Simulation summary

- ordered Cd0.5Zn0.5Te (space group P3m1), neutral H_{i} defect, 36-atom cell, μi = μi(pure element): DFT (r2SCAN) (remark: doubtful) formation energy 2.19 eV
- Be2Mn (space group P63/mmc), neutral V_{Be} defect (site 1 of 2), Be-rich limit, 36-atom supercell: PET-OMat-S (machine-learned potential) formation energy 1.95 eV
- BaCd2CSe (space group P3m1), neutral O_{i} defect, biaxially strained by -1% in the (0001) plane (ordered-cell indices), supercell of 30 atoms, chemical potentials of the pure elements: WC (remark: doubtful: it includes the strain energy of another functional's geometry) formation energy -3.07 eV
- Hf5ZrN6 (space group P31m), neutral V_{N} defect, 36-atom cell, μi = μi(pure element): PET-OMat-S (machine-learned potential) formation energy 3.45 eV